DFT results

r²SCAN gives an O atom (bonded to 2 In and 2 Zn; 3.15 Å from the defect) (the higher in coupling of 2 such) at an O vacancy holding one H (charge -1; as H on metal; the missing O was bonded to 2 In and 1 Zn; nearest metals Zn at 1.9 Å, In at 2.1 Å, In at 2.2 Å, Zn at 2.6 Å and Zn at 2.9 Å) in non-crystalline In-Zn oxide of metal composition In:Zn = 1:3 (remark: such values missed their lab check; a learned potential made the glass; it may ionize in a larger cell; metals trap two of the electrons, and in HSE06 such forms are almost never as stable as charge +1) a quadrupole coupling C_Q of ¹⁷O of 3.72 MHz and a field-gradient asymmetry η of 0.25.
r2SCAN+rVV10 predicts that the band of the scissor of NH2 bonded to Hf (mixed with the scissor of NH2 bonded to Hf and Si; scissor of NH2 bonded to Si; 2 modes per cell) at the reacting site before the step N-HfCl(NH2)2* + NH3 → N-Hf(NH2)3* + HCl (earlier: HfCl4 binds at N-H and loses Cl as HCl, then NH3 replaces the grafted group's Cl with NH2, releasing HCl (twice)) on β-Si3N4(0001) with 6.0 NH2 and 6.0 NH per nm² (1.5 nm² cell) (remark: not checked against measurements) has an infrared intensity (per cell, field normal to the surface) of 43 km/mol.